Calculated properties

Calculations on BaNbO8P2 (space group C2/m, #12) (+2.25% uniaxial strain along [100], other dimensions held) with r2SCAN meta-GGA (remark: doubtful: a missing or small moment may come from starting with too little spin, or none) yield a DOS near EF (about ±0.4 eV) of 0.427 states/eV per atom.